Computed values

Calculations on YRh3Si7 (R-3c) with r²SCAN yield a bulk modulus of 167 GPa.
With r²SCAN+U, we obtain for ZnNi4O5 (C2/m) a largest atomic moment of 1.67 μB, a magnetisation of 0.00 T and a lead of parallel spins over the best other order of -81 meV per magnetic atom.